DFT results

Formula  System  Theory  Remark  Result
clean NiAl(110) surface  surface Al atom (bonded to 6 Ni and 4 Al, and to C of the adsorbate; level with the adsorbate-free surface's top heavy atom) beside intact adsorbed CH2, coverage 1.08 per nm²  r²SCAN ΔSCF on r²SCAN+rVV10 geometries  its lab check passed, but had no case like this; its calibration, in a metal, may not carry over  Al 2p3/2 binding energy (referenced to the Fermi level, calibrated to one measured line) 72.76 eV
bare α-Al2O3(0001)  surface Al atom (bonded to 5 O; 1.5 Å below the adsorbate-free surface's top heavy atom) beside reacted SiMe3(OH) (split into C2H7OSi (on Al and O) and CH3 (on Al)), coverage 0.73 per nm²  HSE06 ΔSCF on r²SCAN+rVV10 geometries  its lab check passed, but had no case like this; its calibration, in a metal, may not carry over; other products may be lower  binding energy E<sub>b</sub> of the aluminum 2p3/2 level with respect to the vacuum level of the surface without adsorbates (calibrated to one measured line) 78.84 eV
Al(111) (clean surface)  surface Al atom (bonded to 9 Al, and to Ru of the adsorbate; 0.2 Å above the adsorbate-free surface's top heavy atom; one of 3 alike) beside the adsorbed product of the step Ru(dmbd)(CO)3 → Ru(dmbd)(CO)2* + CO* (dmbd = 2,3-dimethylbutadiene), coverage 0.91 per nm²  r²SCAN ΔSCF on r²SCAN+rVV10 geometries  its lab check passed, but had no case like this; the product may have lower forms  Al 2p3/2 binding energy (referenced to the Fermi level, calibrated to one measured line) 72.84 eV; ΔE<sub>B</sub>(Al 2p3/2) relative to the substrate line 0.19 eV; initial-state contribution to the Al 2p3/2 core-level shift relative to the substrate peak 0.26 eV; Al 2p3/2 final-state shift vs. the substrate line -0.07 eV
clean AlN(10-10) surface  surface Al atom (bonded to H and 3 N; 0.1 Å above the adsorbate-free surface's top heavy atom) beside reacted SiH4 (split into SiH3 (on N) and H (on Al)), coverage 1.08 per nm²  r²SCAN ΔSCF on r²SCAN+rVV10 geometries  its lab check passed, but had no case like this; its calibration, in a metal, may not carry over; other products may be lower  binding energy E<sub>b</sub> of the aluminum 2p3/2 level with respect to the vacuum level of the surface without adsorbates (calibrated to one measured line) 78.03 eV
clean RuAl(110) surface  surface Al atom (bonded to 6 Ru and 3 Al, and to O of the adsorbate; level with the adsorbate-free surface's top heavy atom) beside reacted N2O (split into N2 (on Ru) and O (on Al and Ru)), coverage 1.00 per nm²  RPBE ΔSCF on r²SCAN+rVV10 geometries  its lab check passed, but had no case like this; its calibration, in a metal, may not carry over; other products may be lower  Al 2p3/2 binding energy (referenced to the Fermi level, calibrated to one measured line) 72.14 eV
α-cristobalite SiO2(101) with 4.9 Si-CH3 per nm²  Al atom (bonded to 2 C and Cl, and to O of the surface) of intact adsorbed AlMe2Cl, coverage 0.61 per nm²  r²SCAN ΔSCF on r²SCAN+rVV10 geometries  its lab check passed, but had no case like this; its calibration, in a metal, may not carry over  binding energy E<sub>b</sub> of the aluminum 2p3/2 level with respect to the vacuum level of the surface without adsorbates (calibrated to one measured line) 78.44 eV